Computed values

* SrAg2GeS4 [#23]: r²SCAN+rVV10 E_f -0.89 eV/atom
* Ti2N2IBr [#63]: r²SCAN+D4 E_f -1.51 eV/atom
* beryllium imide [#31]: r²SCAN E_f -0.80 eV/atom
* bismuth scandate [#62]: r²SCAN E_f -2.53 eV/atom
* YAl2C2 [#164]: r²SCAN E_f -0.41 eV/atom
* AgI [F-43m]: LDA E_f -0.15 eV/atom; vs measured: formation enthalpy = -14.91 kcal/mol (zinc blende (γ))
* nitryl chloride [#59]: optB86b-vdW E_f -0.27 eV/atom
* SbO2(OH) [#9]: r²SCAN E_f -1.31 eV/atom
* ScAgGe [#189]: r²SCAN E_f -0.60 eV/atom
* CaNi2Zn2 [#139]: r²SCAN E_f -0.18 eV/atom
* Ba2Rh3Au [#166]: r²SCAN+rVV10 E_f -0.34 eV/atom
* CuZn2AlS4 [#82]: HSE E_f -0.97 eV/atom